Calculated properties

When CuGa$_4$MnSe$_8$ (space group R3m, No. 160) is calculated with SOGGA11, the magnetic moment is 0.28 Bohr magnetons per atom.
We ran LDA (VWN) on MoPtAgAl (space group F-43m) and found that its magnetic moment is 0.21 Bohr magnetons per atom.
When Ti2ZrMoS8 (space group P2/m) (-0.75% uniaxial strain along [100]) is calculated with HSE12, the magnetic moment is 0.17 Bohr magnetons per atom.
When FeCuAl (space group P4/nmm, No. 129) (spins parallel) is calculated with HSE06 hybrid DFT, the magnetic moment is 0.82 Bohr magnetons per atom.
We ran r2SCAN meta-GGA on CuZnP$_2$O$_7$ (space group C2/c, No. 15) and found that its magnetic moment is 0.09 Bohr magnetons per atom.
We ran HSE06 hybrid DFT on MnNi$_5$Al (space group P4/mmm, No. 123) (remark: not the ground state; doubtful: it relaxed to a cell whose proportions differ from the given one's by over 8%) and found that its magnetic moment is 0.27 Bohr magnetons per atom.
When MgSrCaFeO6 (space group F-43m) is calculated with HSE06 hybrid DFT, the magnetic moment is 0.40 Bohr magnetons per atom.
When Pd2PtNi9 (space group P4/mmm) is calculated with LDA (VWN), the magnetic moment is 0.55 Bohr magnetons per atom.